* Sr2BiSbO6 (space group C2/m), holes: HSE06+SOC 300 K Seebeck coefficient when doped to 1e+18 carriers per cubic centimeter 601 μV K⁻¹, 300 K Seebeck coefficient when doped to 1e+19 carriers per cubic centimeter 403 μV K⁻¹, 300 K Seebeck coefficient when doped to 1e+20 carriers per cubic centimeter 213 μV K⁻¹, 300 K Seebeck coefficient when doped to 1e+21 carriers per cubic centimeter 58 μV K⁻¹
* InSbS4 (space group P2/m), electrons: HSE06+SOC 300 K Seebeck coefficient when doped to 1e+18 carriers per cubic centimeter -486 μV K⁻¹, 300 K Seebeck coefficient when doped to 1e+19 carriers per cubic centimeter -289 μV K⁻¹, 300 K Seebeck coefficient when doped to 1e+20 carriers per cubic centimeter -109 μV K⁻¹, 300 K Seebeck coefficient when doped to 1e+21 carriers per cubic centimeter -33 μV K⁻¹
* Zn2GeS4 (space group I-42m), holes: r2SCAN+SOC 300 K Seebeck coefficient when doped to 1e+18 carriers per cubic centimeter 672 μV K⁻¹, 300 K Seebeck coefficient when doped to 1e+19 carriers per cubic centimeter 475 μV K⁻¹, 300 K Seebeck coefficient when doped to 1e+20 carriers per cubic centimeter 285 μV K⁻¹, 300 K Seebeck coefficient when doped to 1e+21 carriers per cubic centimeter 125 μV K⁻¹
* Ag2BeGeO4 (space group I-4), holes: HSE06+SOC 300 K Seebeck coefficient when doped to 1e+18 carriers per cubic centimeter 779 μV K⁻¹, 300 K Seebeck coefficient when doped to 1e+19 carriers per cubic centimeter 581 μV K⁻¹, 300 K Seebeck coefficient when doped to 1e+20 carriers per cubic centimeter 383 μV K⁻¹, 300 K Seebeck coefficient when doped to 1e+21 carriers per cubic centimeter 188 μV K⁻¹
* Mg2Sn2As3P (space group C2), electrons: r2SCAN+SOC 300 K Seebeck coefficient when doped to 1e+18 carriers per cubic centimeter -222 μV K⁻¹, 300 K Seebeck coefficient when doped to 1e+19 carriers per cubic centimeter -77 μV K⁻¹, 300 K Seebeck coefficient when doped to 1e+20 carriers per cubic centimeter -53 μV K⁻¹
* BaAgSb (space group P6_3/mmc), electrons: HSE06+SOC 300 K Seebeck coefficient when doped to 1e+18 carriers per cubic centimeter -482 μV K⁻¹, 300 K Seebeck coefficient when doped to 1e+19 carriers per cubic centimeter -287 μV K⁻¹, 300 K Seebeck coefficient when doped to 1e+20 carriers per cubic centimeter -116 μV K⁻¹, 300 K Seebeck coefficient when doped to 1e+21 carriers per cubic centimeter -44 μV K⁻¹
* Zn2Mo3O8 (space group P6_3mc), electrons: HSE06+SOC (remark: The electrons are so heavy that they may hop rather than move in bands, which the calculation assumes) 300 K Seebeck coefficient when doped to 1e+18 carriers per cubic centimeter -793 μV K⁻¹, 300 K Seebeck coefficient when doped to 1e+19 carriers per cubic centimeter -595 μV K⁻¹, 300 K Seebeck coefficient when doped to 1e+20 carriers per cubic centimeter -396 μV K⁻¹, 300 K Seebeck coefficient when doped to 1e+21 carriers per cubic centimeter -196 μV K⁻¹
* AgScF4 (space group P2_1/c), electrons: HSE06+SOC 300 K Seebeck coefficient when doped to 1e+18 carriers per cubic centimeter -435 μV K⁻¹, 300 K Seebeck coefficient when doped to 1e+19 carriers per cubic centimeter -242 μV K⁻¹, 300 K Seebeck coefficient when doped to 1e+20 carriers per cubic centimeter -85 μV K⁻¹
* Ca3Ga2N4 (space group C2/c), electrons: r2SCAN+SOC 300 K Seebeck coefficient when doped to 1e+18 carriers per cubic centimeter -330 μV K⁻¹, 300 K Seebeck coefficient when doped to 1e+19 carriers per cubic centimeter -149 μV K⁻¹, 300 K Seebeck coefficient when doped to 1e+20 carriers per cubic centimeter -43 μV K⁻¹
* Ba5ZrN4F2 (space group Amm2), electrons: r2SCAN+SOC 300 K Seebeck coefficient when doped to 1e+18 carriers per cubic centimeter -443 μV K⁻¹, 300 K Seebeck coefficient when doped to 1e+19 carriers per cubic centimeter -250 μV K⁻¹, 300 K Seebeck coefficient when doped to 1e+20 carriers per cubic centimeter -92 μV K⁻¹, 300 K Seebeck coefficient when doped to 1e+21 carriers per cubic centimeter -24 μV K⁻¹
* TiRuSi (space group Pnma), holes: HSE06+SOC 300 K Seebeck coefficient when doped to 1e+18 carriers per cubic centimeter 13 μV K⁻¹, 300 K Seebeck coefficient when doped to 1e+19 carriers per cubic centimeter 15 μV K⁻¹, 300 K Seebeck coefficient when doped to 1e+20 carriers per cubic centimeter 36 μV K⁻¹, 300 K Seebeck coefficient when doped to 1e+21 carriers per cubic centimeter 23 μV K⁻¹
* Ca2HfZrO6 (space group P2_1/c), electrons: r2SCAN+SOC 300 K Seebeck coefficient when doped to 1e+18 carriers per cubic centimeter -497 μV K⁻¹, 300 K Seebeck coefficient when doped to 1e+19 carriers per cubic centimeter -303 μV K⁻¹, 300 K Seebeck coefficient when doped to 1e+20 carriers per cubic centimeter -145 μV K⁻¹, 300 K Seebeck coefficient when doped to 1e+21 carriers per cubic centimeter -75 μV K⁻¹